DFT results

With HSE06 on r2SCAN+rVV10 geometries, we obtain for B1 SrO with 4 substitutional Be on the Sr sublattice per 16-formula-unit supercell (one special quasirandom structure, stress-free) (remark: not checked against measurements) a formation energy from 0.75 SrO (rock salt) + 0.25 BeO (wurtzite) of 249.2 meV per formula unit.